Computed values

* Hf2RhIn (P4/mmm, tetragonal): r²SCAN unscreened intraband plasma energy 3.71 eV, lowest bulk plasmon energy 12.12 eV, solar absorptivity of the opaque material 46 %, fraction of daylight transmitted by a 10-nm-thick film 24 %, hyperbolic bandwidth 0.00 eV, interband ε2 averaged over 800–2500 nm 32
* Li4SnIrO6 (C2, monoclinic): r²SCAN hole effective mass at 7° from the a axis 1.9 m₀, hole effective mass mh* at 7° from the (001) normal 7.0 m₀, mh* (∥ b) 7.0 m₀
* chalcopyrite AgAlS2 (I-42d): r²SCAN+SOC valence-band spin splitting Δv 6 meV, conduction band spin-splitting energy 0.00 meV
* Mg2Pd5GeSi2 (P4/mbm, tetragonal): r²SCAN unscreened intraband plasma energy 3.91 eV, smallest principal Drude plasma energy ħω_p 3.69 eV, lowest bulk plasmon energy 12.62 eV, plasmonic figure of merit −ε′/ε″ at 633 nm 0.65, solar absorptivity of the opaque material 35 %, fraction of daylight transmitted by a 10-nm-thick film 35 %
* Cs2NdInCl6 (P21/c): r²SCAN+rVV10 absolute value of the nuclear quadrupole coupling constant of indium 24.1 MHz, maximum indium nuclear quadrupole resonance (NQR) frequency 3.97 MHz
* Y3SiS2 (P-3m1, trigonal): r²SCAN small-sphere absorption in water over the 400–700 nm range 21 μm²/μm³, small-sphere absorption in water over the 700–1350 nm range 13 μm²/μm³
* C7H3NO4Zn (Pna21, orthorhombic): r²SCAN+rVV10 average Zn Bader charge 1.40 e, average C Bader charge 0.66 e, average O Bader charge -1.25 e, average N Bader charge -1.34 e, average H Bader charge 0.12 e
* Pd8Zn2P (P4/mmm): r²SCAN palladium 4d occupation number per atom 9.4, centroid of the occupied Pd 4d PDOS (EF = 0) -2.70 eV, zinc 3d occupation number per atom 10, centroid of the occupied Zn 3d PDOS (EF = 0) -6.88 eV, phosphorus 3p occupation number per atom 3.4, centroid of the occupied P 3p PDOS (EF = 0) -5.30 eV
* K2AgRhCl6 (P-3m1, trigonal): r²SCAN+rVV10 chlorine 3p occupation number per atom 5.5, Cl 3p-band center vs. VBM (occupied states) -2.95 eV
* Na9ScMo6O24 (R-3, rhombohedral): r²SCAN shifted to the HSE06 gap RI at 589 nm (polarization ⊥ c) 1.85, refractive index nc at 589 nm 1.83
* LuPtAl (Pnma): r²SCAN average Bader volume per Lu atom 14.5 Å³, average Bader volume per Pt atom 33.1 Å³, average Bader volume per Al atom 8.5 Å³
* Tl2Ca2O5 (Cmc21): HSE06 calculated electronic band gap 2.1 eV